DFT results

4H-SiC, Oᵢ defect, 4H polytype, charge +1, spin 1/2, about Cs symmetry, nucleus: C with 4 Si at 1.85 to 1.90 Å, 2.78 Å from the atom with the most spin, mean of 2 alike / PBEsol on HSE06 geometries / isotropic ¹³C hyperfine coupling a: 18.2 MHz / axial ¹³C hyperfine coupling b (A∥ = a + 2b): 3.94 MHz / net spin on the atom (in its Voronoi cell): 0.037 electrons